Calculations on Re on Hf's site in monoclinic HfO2 (P21/c) with r²SCAN yield a Bader charge of the Re atom (defect charge -5) of 0.34 e.